Relaxed structures from a DFT study of the aqueous cleavage of the Ta-O bond of TaO(OH)2-OTaO(OH)2 (a cluster model of Ta2O5) by water; no further explicit waters, hydrolysis

They can include metastable forms and fragments. Learned potentials proposed many of the starting structures.

The reactants' complex (6 H, 8 O and 2 Ta atoms, singlet), relaxed in B3LYP-D4 in a continuum of water:
16
pbc="F F F"
O -1.798 1.64 -0.151
Ta -1.624 0.24 -1.227
O -3.124 -0.951 -1.036
O -1.453 0.809 -3.059
O -0.026 -0.582 -0.626
Ta 1.307 -0.765 0.84
O 0.5 -1.611 2.154
O 2.302 -2.164 -0.08
O 2.893 0.06 1.636
O 0.55 1.311 1.189
H -3.818 -0.872 -0.362
H -1.391 1.732 -3.351
H 2.009 -3.087 -0.09
H 3.28 0.879 1.291
H 0.737 1.777 2.018
H -0.345 1.583 0.853

The products' complex (6 H, 8 O and 2 Ta atoms, singlet), relaxed in B3LYP-D4 in a continuum of water:
16
pbc="F F F"
O 1.318 -1.867 3.123
Ta 0.683 -1 1.727
O 0.24 -2.307 0.391
O -0.895 0.035 2.178
O 2.07 0.171 1.102
Ta -0.619 0.915 -1.585
O -1.254 1.79 -2.969
O 1.194 1.465 -1.188
O -0.618 -0.992 -1.914
O -1.776 1.325 -0.112
H -0.083 -1.964 -0.478
H -1.306 0.093 3.054
H 1.688 2.15 -1.665
H -0.951 -1.425 -2.715
H -1.563 0.918 0.764
H 1.872 0.695 0.287

The products' complex (6 H, 8 O and 2 Ta atoms, singlet), relaxed in B3LYP-D4 in a continuum of water:
16
pbc="F F F"
O 3.836 -0.895 0.13
Ta 2.099 -0.933 -0.701
O 2.194 -1.921 -2.353
O 0.914 -1.677 0.38
O 1.546 0.851 -1.074
Ta -2.094 0.935 0.71
O -3.698 0.898 -0.357
O -1.537 -0.851 1.068
O -0.8 1.766 -0.162
O -2.449 1.832 2.378
H 1.666 -2.713 -2.54
H 4.024 -1.253 1.012
H -3.769 1.298 -1.238
H -0.633 -1.194 0.825
H -1.98 2.629 2.671
H 0.683 1.228 -0.747
